gold in Fm3̄m, No. 225, Bᵢ by r²SCAN + defect scattering theory -> residual resistivity per atomic percent in the dilute limit 4.54 μΩ cm per at.%
Ta(OMe)5 adsorbed on α-cristobalite SiO2(101) with 4.9 single silanols per nm², coverage 0.61 × 10¹⁴ cm⁻², molecular state by HSE06-D3//r²SCAN+rVV10 (remark: the same calculation in r2SCAN+rVV10 missed its lab check; counts from the monomer, though the vapour can be largely dimers) -> adsorption energy E_ads (negative = exothermic) -1.38 eV
intermediate in the aqueous cleavage of the Ga-Sb bond of Ga(OH)2(H2O)-SbH2 (a cluster model of GaSb) by acid hydrolysis with H3O⁺, 3 further explicit waters, etchant at 1 mol/L, hydrolysis; at this point: with the bond whole and no new group other than water on the metal by B3LYP-D4/C-PCM -> Ga-Sb bond distance (bond to the leaving group) 2.660 angstrom
a-HfO₂/a-InGaZn₄O₇ stack, added N atom (bonded to 3 Zn at 1.95 to 2.07 Å and 1 Hf at 2.04 Å; 1.2 Å into the amorphous InGaZn4O7 from the interface) at an O vacancy with 2 N in place of 2 O beside it (charge 0; 1.1 Å into the amorphous InGaZn4O7 from the interface) in a stack by PBEsol ΔSCF on HSE06 geometries (remark: atoms' shifts narrowly missed their lab check; one small model of the interface; includes a wider rearrangement of the stack) -> E_CL(N 1s) − E_VBM(a-InGaZn₄O₇) on a binding-energy scale calibrated to one measured line 394.96 eV
gas-phase reaction SiH2(NHtBu)2 + HF → SiHF(NHtBu)2 + H2 by PBE0-D3(BJ) (remark: not checked against measurements; the barrier from the reactants' complex may be much higher) -> Δ‡H (one step, 298 K, from separated reactants) 98.4 kJ/mol, activation entropy ΔS‡ at 298 K and 1 bar, elementary step, referenced to the isolated reactants -147 J/(mol K)
an interstitial N2 molecule in amorphous In-Zn oxide (In:Zn = 1:5), at a site beside a void where it rests at charge 0 as an N2 molecule, with N bonded to Zn at 2.48 Å, and N bonded to no metal, Fermi level at the conduction band minimum, against N2 gas by DFT (r2SCAN) (remark: a learned potential made the glass; not checked against measurements; without dispersion; one site in one model) -> E_form, charge state 0 1.84 eV
the reaction Si(CH3)3* → Si(CH3)2* + CH3* on Cu(111) by optB88-vdW//rev-vdW-DF2 (remark: not checked against measurements) -> energy change of the surface reaction, each species adsorbed on its own 0.91 eV
clean Ru(0001), reaction C6H13S* → C6H12 + SH* at a full inhibitor layer of hexanethiol (bound by HexSH → C6H13S* + ½ H2; 5.7 per nm²), in-plane cell area 1.57 nm² by transition-state theory on rev-vdW-DF2//r²SCAN+rVV10 (remark: r2SCAN+rVV10 missed its lab check on layers' densities and losses; a lower path may exist; other bonds change too; the loss may only thin the layer; with estimated vibrations) -> log10 of the net turnover frequency in s⁻¹ at 150 °C, neglecting competing reactions -5.4, log10 of the net turnover frequency in s⁻¹ at 250 °C, neglecting competing reactions -1.8, log10 of the net turnover frequency in s⁻¹ at 350 °C, neglecting competing reactions 0.6, log10 of the net turnover frequency in s⁻¹ at 450 °C, neglecting competing reactions 2.3
beta-silicon nitride in P6₃/m, No. 176, Fe_Si, charge -2, spin 2, about Cs symmetry, nucleus: N with 2 Si at 1.66 Å and 1 Fe at 1.97 Å, 1.97 Å from the atom with the most spin by hybrid DFT (HSE06) -> ¹⁴N Fermi contact hyperfine constant 3.03 MHz, b(¹⁴N) in A∥ = a + 2b 0.54 MHz, spin density integrated over the atom's Voronoi cell 0.067 electrons, s-orbital spin population in the atom's PAW sphere 0.004 electrons, PAW-sphere p spin population of the atom 0.024 electrons
pristine (100) surface of TiN, reaction CF3COOH → O2CCF3* + H* (with the H going to the surface's N), in-plane cell area 1.16 nm² by rev-vdW-DF2//r²SCAN+rVV10 (remark: not checked against measurements) -> E(adsorbed products) − E(separated reactants) -1.78 eV
one Ir atom filling a single Si vacancy in the uppermost plane of the Ni/Si-terminated NiSi (111) facet, iridium atom shifts off its nominal site on relaxing, crystal axes b < a < c by rev-vdW-DF2 (remark: this method missed its lab check on pure metals; a host atom moved far off its site) -> energy to replace one silicon atom with iridium using the elemental solids as reservoirs 1.24 eV, segregation energy E_seg with respect to the same type of site at a depth of 4.9 Å (negative if this site is favoured) -0.86 eV
the gas-phase dissociative ionization e⁻ + WO(OH)2 → W(OH)2⁺ + O + 2 e⁻ by ωB97M-V//ωB97X-D3(BJ) (remark: not checked against measurements) -> reaction threshold energy from thermochemistry at 0 K 14.58 eV